Simulation summary

compound; symmetry; system; method; theoretical band gap [eV]
ordered BeS0.5Se0.5; P-4m2, no. 115; under uniaxial strain of -0.8% in the [110] direction; HSE; 3.37